matlockite-type SrFCl [P4/nmm]
functional: PBEsol
electron effective mass: 0.54 m_0

BaSrHf2O6 [P4/mmm], +2% axial strain along [110] at fixed cross-section
functional: GLLB-SC
calculated E_gap: 6.57 eV

RuFe3C4 [R3], -2.25% biaxial strain in the (11-20) plane
functional: AM05
remark: doubtful: it includes the strain energy of another functional's geometry
E_strained − E_unstrained: 15.17 meV per atom

TiSi [Cmmm], -2% uniaxial strain along [100]
functional: PBEsol
average volume per atom: 14.0 Å^3/atom

Cd2SSe [P3m1]
functional: PBE
elastic stiffness coefficient c33: 79.30 GPa
elastic stiffness coefficient c44: 13.51 GPa
VRH Poisson's ratio: 0.351
vL (polycrystal): 3.737 km/s
speed of sound (shear waves, polycrystal): 1.790 km/s
elastic Debye temperature θD: 196.5 K

Cd2MnO4 [I41/acd]
functional: r2SCAN
total magnetic moment per atom: 0.43 μ_B/atom

TaNi2 [I4/mmm], (100) biaxial strain, ε = +0.75%
functional: PBE
remark: without LO-TO splitting
top zone-centre optical mode: 241 cm-1

Sn3GeSi2N8 [Pm], uniaxially strained by +1.5% along [010]
functional: PBEsol
calculated E_gap: 1.00 eV

Pb4CdSe5 [I4/mmm]
functional: GFN1-xTB (tight binding)
average volume per atom: 25.9 Å^3/atom

4H-SiC [P63mc]
functional: GW (G0W0@PBEsol)
calculated E_gap: 3.13 eV
experimental value: band gap = 3.1 eV (4H, 298 K)

CoNi3SiV3 [Pm]
functional: LDA
density of states within about 0.2 eV of the Fermi energy: 1.155 states/eV per atom
DOS spin polarization near EF: 11.58 %
largest atomic spin magnetic moment: 0.395 Bohr magnetons

SrLaCuO4 [Cmmm], (001) biaxial strain, ε = -0.8%
functional: PBEsol
remark: doubtful
mean in-plane stress (negative in compression): -1.969 GPa

VHfCN [P4/mmm]
functional: PBE
lattice constant a: 3.157 Å
c-axis lattice parameter: 4.318 Å
mass density: 9.860 g/cc
mean NN distance: 2.159 Å
shortest bond length from C to its first coordination sphere: 2.159 Å
maximum first-shell bond length around carbon: 2.232 Å

Na3Ag3NiO4 [P63mc]
functional: r2SCAN
largest atomic spin magnetic moment: 1.770 Bohr magnetons

SnGe3Se4 [Pm], uniaxially strained by +1.5% along [010]
functional: GW (G0W0@PBE)
calculated lowest direct band-gap energy E_dir: 1.030 eV

ScInN2 [Cm], uniaxially strained by -3.6% along [100]
functional: PBEsol
lattice constant a: 13.59 Å
lattice constant b: 3.271 Å
c-axis lattice parameter: 6.509 Å
mass density: 6.633 g/cc
mean NN distance: 2.183 Å
shortest bond length from In to its first coordination sphere: 2.195 Å

Cr3AlN [Pm-3m], lattice fixed to that of Cr3GaN
functional: r2SCAN
density of states within about 0.2 eV of the Fermi energy: 0.496 states/eV per atom
DOS spin polarization near EF: -33.36 %
largest atomic spin magnetic moment: 1.913 Bohr magnetons

MgDy [Pm-3m]
functional: PBEsol
remark: without LO-TO splitting
top zone-centre optical mode: 214 cm-1

Sn6SSe3Te2 [P3m1]
functional: PBEsol
mass density: 6.265 g/cc
mean NN distance: 2.990 Å
lattice constant a: 4.266 Å
c-axis lattice parameter: 20.79 Å
average first-shell bond length around the Sn site: 3.016 Å

BiAsSTe2 [R3m], lattice fixed to that of BiSbSTe2
functional: GW (G0W0@PBE)
calculated E_gap: 0.26 eV

CoTe (cobalt(II) telluride) [P6_3/mmc]
functional: PBE
average volume per atom: 17.8 Å^3/atom

sodalite-type magnesia, (001) biaxial strain, ε = -2%
functional: LDA (VWN)
calculated lowest direct band-gap energy E_dir: 2.676 eV
experimental value: unstrained MgO (Fm-3m): band gap = 7.8 eV (direct)

Ti4GeSi7 [C2], +3% uniaxial strain along [001], other dimensions held
functional: r2SCAN
mean NN distance: 2.549 Å
shortest bond length from Si to its first coordination sphere: 2.515 Å
maximum first-shell bond length around silicon: 3.274 Å

LiScSTe [Pmm2], (001) biaxial strain, ε = -1%
functional: revTPSS
E_strained − E_unstrained: 2.041 meV per atom
mean in-plane stress (negative in compression): -1.295 GPa

Co3Ni2Si10 [R-3m], -1% uniaxial strain along [1-100]
functional: PBEsol
calculated E_gap: 0.00 eV

Si3Ge3N8 [R3]
functional: HSE06@PBE
calculated lowest direct band-gap energy E_dir: 4.430 eV

MgHgSeTe [R3m]
functional: PBE+D3
formation enthalpy: -0.66 eV/atom

ZnPtO3 [Cmcm], external pressure of 4 GPa
functional: r2SCAN
calculated lowest direct band-gap energy E_dir: 1.885 eV

Ge2SiN4 [P21/m]
functional: LDA
calculated lowest direct band-gap energy E_dir: 3.124 eV

BeZn3S4 [P3m1], (11-20) biaxial strain, ε = +1%
functional: PBEsol
electron effective mass: 0.21 m_0

RuCo3 [Pm-3m]
functional: MACE-MPA-0 (machine-learned potential)
vL (polycrystal): 6.025 km/s
speed of sound (shear waves, polycrystal): 3.379 km/s
elastic Debye temperature θD: 492.7 K

NbMoCN [P3m1]
functional: PBE
resistivity–mean free path product in the basal plane: 20.57 10⁻¹⁶ Ω m²
(ρλ)_c: 22.20 10⁻¹⁶ Ω m²